Formula; System; Method; V 3d contribution to the orbital occupied by the extra electron at the optimized anion geometry [%]; Br 4p contribution to the orbital occupied by the extra electron at the optimized anion geometry [%]; RMS orbital radius of the additional electron in the relaxed negative ion [Å]
gaseous V(NtBu)Br3; name: tribromo(tert-butylimido)vanadium; ωB97M-V//ωB97X-D3(BJ); 75; 20; 1.4